DFT results

PBE run on TiSi2-type titanium digermanide, (010)-oriented surface, t_film = 6.5 Å finished: average nearest-neighbor distance = 2.622 Å, film thickness (nucleus to nucleus) = 5.505 Å, shortest interatomic distance d_min = 2.557 Å
PBE run on In3P2As in I-4m2, (100)-oriented surface, t_film = 8.5 Å finished: average nearest-neighbor distance = 2.575 Å, film thickness (nucleus to nucleus) = 6.987 Å, shortest interatomic distance d_min = 2.545 Å
PBEsol run on ZrNiSi2 in Pmn21, (100)-oriented surface, t_film = 7.7 Å finished: average nearest-neighbor distance = 2.408 Å, film thickness (nucleus to nucleus) = 6.027 Å, shortest interatomic distance d_min = 2.280 Å
r2SCAN run on ordered Ta0.2Nb0.8Ru in C2/m, (100)-oriented surface, t_film = 19.9 Å finished: average nearest-neighbor distance = 2.610 Å, film thickness (nucleus to nucleus) = 18.40 Å, shortest interatomic distance d_min = 2.510 Å